Computed values

compound & symmetry & functional & E_form [eV per atom] \\
\hline
trigonal Pt3Cu2 & P-3m1 & GGA-PBEsol & 0.2 \\